Calculated properties

## sodium strontium hafnium oxide NaSrHf7O16 [P1, No. 1]
PBE0 results
computed least direct gap: 2.68 eV
density: 8.58 g/cm³
energy above competing phases: 59 meV/atom

## VSiO3 [C2/c], (110) surface
PET-MAD results
adsorption energy of whole N2 by a learned potential, which relaxed the structures: -2.46 eV

## B1 holmium monotelluride
r2SCAN results
shear modulus: 26 GPa
Young's modulus: 70 GPa

## iron aluminum silicide Fe3AlSi2 [P4/mmm, No. 123], (110) surface plane, NM calculation
PBEsol results
surface energy: 2.48 J/m²

## ZrFeIr [Imma]
r2SCAN results
computed band gap: 0.00 eV

## thallium holmium telluride TlHoTe2 [R-3m, No. 166], (0001) surface plane
r2SCAN+rVV10 results
remark: 4f levels left out
ionization potential: 3.82 eV

## Ta2Mo5 intermetallic [R-3m, No. 166], (0001) surface plane
r2SCAN results
work function: 3.89 eV

## ScCo2Ga3 intermetallic [P6/mmm, No. 191]
PBEsol results
bulk modulus: 141 GPa